{"compound": "Mg₃HgSeSTe₂", "space_group": "P3m1", "method": "DFT-PBEsol", "formation energy [eV/atom]": -0.83}